{"formula": "C6H6N2O2Te", "sg": "P-1", "case": "-2% biaxial strain in the (001) plane", "xc": "r2SCAN+D3(BJ)", "hole mass (harmonic mean over directions) [m_e]": 2.078}
{"formula": "GaSbSe", "sg": "Cm", "xc": "SCAN0", "computed smallest direct gap [eV]": 2.812}
{"formula": "AlBP2", "sg": "R3m", "case": "on the lattice of AlBAs2", "xc": "TASK", "computed band gap [eV]": 1.7}
{"formula": "CuY3O", "sg": "P4/mbm", "xc": "DFT-HSE06", "remark": "doubtful: it includes the strain energy of another functional's geometry", "formation energy [eV per atom]": -1.2}
{"formula": "SrHg4As2", "sg": "R-3m", "xc": "DFT-PBEsol", "formation energy [eV per atom]": -0.2}
{"formula": "SrLi2In2P2", "sg": "R-3m", "case": "on the lattice of Na2Li2SrP2", "xc": "rSCAN", "density of states within about 0.2 eV of the Fermi level [states/eV per atom]": 0.343}
{"formula": "Co3Pt2Mn", "sg": "C2/m", "case": "+1.5% uniaxial strain along [010]", "xc": "DFT-PBEsol", "net magnetic moment [μB per atom]": 1.4}
{"formula": "Bi2CoZr3Hf3", "sg": "P-62m", "case": "-1% biaxial strain in the (0001) plane", "xc": "PET-MAD-S 1.6 (machine-learned potential)", "energy relative to the unstrained cell [meV/atom]": 2.582, "mean in-plane stress, positive in tension [GPa]": -1.889}
{"formula": "K3TeF", "sg": "Pm-3m", "xc": "WC", "hole mass (harmonic mean over directions) [m_e]": 0.674}
{"formula": "TiLaNO2", "sg": "Pmma", "xc": "DFT-PBEsol", "remark": "doubtful: two programs disagree under PBEsol", "mean electron effective mass [electron masses]": 0.53}
{"formula": "Na2AgTlF6", "sg": "R3", "xc": "SG4", "mean electron effective mass [electron masses]": 0.59}
{"formula": "Ti2Al2O7", "sg": "C2/m", "xc": "DFT-PBEsol", "volume [Å³ per atom]": 11}
{"formula": "In4PAsSb2", "sg": "C2", "xc": "r2SCANh", "remark": "doubtful: it includes the strain energy of another functional's geometry", "energy relative to the I-42m order [meV/atom]": -20.97}
{"formula": "Ca2SrBaTe8", "sg": "P422", "xc": "HLE17", "mean electron effective mass [electron masses]": 0.48}
{"formula": "AgCo7", "sg": "Fm-3m", "xc": "MACE-MPA-0 (machine-learned potential)", "bulk modulus [GPa]": 181}
{"formula": "C8H6N2O2Se4", "sg": "P-1", "xc": "N12-SX", "computed band gap [eV]": 1.3}
{"formula": "Ti2PtNiSi2", "sg": "R3m", "case": "+2.4% uniaxial strain along [11-20], other dimensions held", "xc": "LAK", "energy relative to the unstrained cell [meV/atom]": 7.934, "uniaxial stress, positive in tension [GPa]": 6.405}
{"formula": "AlBi3O", "sg": "Pm-3m", "xc": "DFT (LDA)", "density of states within about 0.2 eV of the Fermi level [states/eV per atom]": 0.656}
{"formula": "MgIn2GeN4", "sg": "Pmm2", "xc": "DFT-r2SCAN", "density [g/cm³]": 5.966, "mean distance to the nearest neighbour [Å]": 2.023, "lattice constant a [Å]": 3.513, "lattice constant b [Å]": 4.620, "lattice constant c [Å]": 6.561, "mean distance from the Ge site to its 5 nearest neighbours [Å]": 2.097}
{"formula": "AgLuSi", "sg": "P-62m", "case": "+1.12% shear strain between [1-100] and [11-20]", "xc": "DFT-r2SCAN", "density of states within about 0.2 eV of the Fermi level [states/eV per atom]": 0.127, "energy relative to the unstrained cell [meV/atom]": 0.460, "shear stress [GPa]": 0.698}
{"formula": "PbAg4", "sg": "C2/m", "xc": "DFT-r2SCAN", "computed band gap [eV]": 0.0}
{"formula": "Ta2PtTe6", "sg": "C2/m", "case": "at 2 GPa", "xc": "DFT (LDA)", "density of states within about 0.2 eV of the Fermi level [states/eV per atom]": 0.418}
{"formula": "In4P2BiSb", "sg": "Pmm2", "case": "-1.5% uniaxial strain along [100]", "xc": "DFT-PBEsol", "remark": "doubtful: the k-mesh, or the interpolation on it, may be too coarse", "volume [Å³ per atom]": 30}
{"formula": "PdRb2S2", "sg": "Cmc21", "xc": "DFT-PBEsol", "shear modulus (Hill average) [GPa]": 12.08, "Young's modulus (Hill average) [GPa]": 32.48, "Poisson's ratio (Hill average)": 0.344, "longitudinal speed of sound in a polycrystal [km/s]": 3.447, "transverse speed of sound in a polycrystal [km/s]": 1.680}